BEEF-vdW run on molybdenum mononitride (MoN) (P6_3/mmc, No. 194), K replacing Mo (site 1 of 2), substituted fraction x = 1/16 finished: density of states within about 0.4 eV of the Fermi level = 0.399 states/eV per atom
PBEsol run on Au5Sn (R32, No. 155), Pb replacing Au (next to 9 Au and 3 Sn), substituted fraction x = 1/20 (remark: doubtful) finished: density of states within about 0.4 eV of the Fermi level = 0.292 states/eV per atom
BLYP run on La5TlSe3S (Cm, No. 8) finished: density of states within about 0.4 eV of the Fermi level = 0.554 states/eV per atom
PBEsol run on MnCo2Sn (Fm-3m), Ag substituting for Mn, 25% Ag finished: density of states within about 0.4 eV of the Fermi level = 0.693 states/eV per atom, spin polarisation near the Fermi level = 2.09 %, net spin moment of the cell = 16.08 μB, largest spin moment on one atom = 3.143 μB
r²SCAN run on Zr5Al2Sn (Fmmm, No. 69) finished: density of states within about 0.4 eV of the Fermi level = 1.105 states/eV per atom
r²SCAN run on full-Heusler FeCo2Ge, Au replacing Ge, substituted fraction x = 1/8 finished: density of states within about 0.4 eV of the Fermi level = 0.303 states/eV per atom, net spin moment of the cell = 45.15 μB, largest spin moment on one atom = 3.096 μB
PBEsol run on La438 (La4Ni3O8) (I4/mmm, No. 139), As replacing Ni (site 2 of 2), substituted fraction x = 1/6 finished: density of states within about 0.4 eV of the Fermi level = 0.256 states/eV per atom, spin polarisation near the Fermi level = -23.66 %, net spin moment of the cell = 1.623 μB, largest spin moment on one atom = 0.748 μB
PBEsol run on Ag2CuTiS4 (I-42m), neutral Ag vacancy, 40-atom cell (remark: doubtful: the average over energy may be far from the value at the Fermi level itself, and can even change the other way) finished: density of states within about 0.4 eV of the Fermi level = 0.589 states/eV per atom
HSE06 run on Ca3RhGa3Ge2 (P-62m), neutral Ga vacancy, 27-atom cell finished: density of states within about 0.4 eV of the Fermi level = 0.355 states/eV per atom
HSE12 run on Mg5IrPd4 (P4/mmm, No. 123), Pt replacing Ir, substituted fraction x = 1/4 finished: density of states within about 0.4 eV of the Fermi level = 0.200 states/eV per atom
HSE06 run on Zr3Ni8Al (Cm, No. 8), neutral Zr vacancy (next to 3 Al, 12 Ni and 1 Zr), supercell of 36 atoms finished: density of states within about 0.4 eV of the Fermi level = 0.513 states/eV per atom
HSE06 run on LaY5As6 (C2/m), neutral As interstitial, 36-atom cell finished: density of states within about 0.4 eV of the Fermi level = 0.111 states/eV per atom
r²SCAN run on Sr5Bi3O (Fmmm, No. 69) finished: density of states within about 0.4 eV of the Fermi level = 0.175 states/eV per atom
optPBE-vdW run on Ta3B4 (Immm, No. 71), S replacing B (3-fold site), substituted fraction x = 1/20 finished: density of states within about 0.4 eV of the Fermi level = 0.310 states/eV per atom
optB88-vdW+U run on GdPd2Ga2Si (Cmmm, No. 65) finished: density of states within about 0.4 eV of the Fermi level = 0.295 states/eV per atom, spin polarisation near the Fermi level = -1.64 %, largest spin moment on one atom = 6.900 μB
r2SCAN+rVV10 run on TaNiTe2 (Pmna) finished: density of states within about 0.4 eV of the Fermi level = 0.433 states/eV per atom
r²SCAN run on G-phase Ti6Ni7Al16, neutral Ni vacancy (site 1 of 2), supercell of 29 atoms finished: density of states within about 0.4 eV of the Fermi level = 0.449 states/eV per atom
HISS run on AgCu3Zn4 (P4/mmm, No. 123), Au replacing Cu (site 3 of 3), substituted fraction x = 1/12 finished: density of states within about 0.4 eV of the Fermi level = 0.198 states/eV per atom
BEEF-vdW run on ordered Ta8Al0.5Ga0.5 (C2/m, No. 12) finished: density of states within about 0.4 eV of the Fermi level = 0.946 states/eV per atom
r²SCAN run on ScZrIn (P6_3/mmc, No. 194), Pb replacing In, substituted fraction x = 1/12 (remark: doubtful: the cells may differ in a second way, such as a distortion that only some of them made, so their differences needn't come from the stated change) finished: density of states within about 0.4 eV of the Fermi level = 1.089 states/eV per atom
r2SCAN+SOC run on PtSi2 (Fm-3m, No. 225), Zn replacing Pt, substituted fraction x = 1/16 finished: density of states within about 0.4 eV of the Fermi level = 0.300 states/eV per atom
PBEsol run on MgLa2NbO6 (R-3, No. 148) finished: density of states within about 0.4 eV of the Fermi level = 0.452 states/eV per atom
r²SCAN run on Ta4NbMo2C7 (Cm, No. 8), neutral Mo antisite on the Ta site (site 3 of 4), supercell of 42 atoms finished: density of states within about 0.4 eV of the Fermi level = 0.354 states/eV per atom
PBEsol run on Ti5Sn3 (P63/mcm) finished: density of states within about 0.4 eV of the Fermi level = 0.931 states/eV per atom
PBEsol run on Sc2Rh6B (Fm-3m, No. 225), neutral B vacancy, supercell of 36 atoms finished: density of states within about 0.4 eV of the Fermi level = 0.796 states/eV per atom
r²SCAN run on RuPdGaAl (F-43m, No. 216), Sn replacing Ga, substituted fraction x = 1/8 finished: density of states within about 0.4 eV of the Fermi level = 0.388 states/eV per atom
HSE06 run on Ca2Pt3AlSi4 (C222), Ir substituting for Pt (4-fold site), 1 in 9 finished: density of states within about 0.4 eV of the Fermi level = 0.309 states/eV per atom
r2SCAN+rVV10 run on ordered Hf0.5Zr0.25Ti0.25N (P4/mmm, No. 123), O replacing N (next to 4 Hf and 2 Zr), substituted fraction x = 1/16 finished: density of states within about 0.4 eV of the Fermi level = 0.375 states/eV per atom
r2SCAN+D3(BJ)+SOC run on La2Au3Al4Ge (P-4m2, No. 115), neutral La interstitial, supercell of 30 atoms finished: density of states within about 0.4 eV of the Fermi level = 0.324 states/eV per atom
LAK run on hexagonal niobium diboride, Ru replacing Nb, with 25% ruthenium finished: density of states within about 0.4 eV of the Fermi level = 0.303 states/eV per atom
r²SCAN run on AuSb (Pnma) (remark: doubtful) finished: density of states within about 0.4 eV of the Fermi level = 0.471 states/eV per atom
r²SCAN run on delta-Pd2Al3 (P-3m1, No. 164), W replacing Al (6-fold site), substituted fraction x = 1/18 finished: density of states within about 0.4 eV of the Fermi level = 0.349 states/eV per atom